Formula & Space group & System & Method & Remark & Net magnetic moment [μB/atom] & observed \\
\hline
Fe2GaGe & Fm-3m & - & PBEsol & - & 0.1 & - \\
Co2Cu3Pd3 & Pmmm & 1 + 1 superlattice & HSE06 & doubtful: it relaxed to a cell whose proportions differ from the given one's by over 8% & 0.6 & - \\
L12 PtNi$_3$ & - & - & PBEsol+SOC & - & 0.5 & saturation moment per atom = 0.38 μB (Cu3Au type (L1_2), ordered, annealed, ordered; extrapolated to 0 K) \\
CoRu2Sb & P4/mmm & - & PBEsol & not the ground state; doubtful & 0.4 & - \\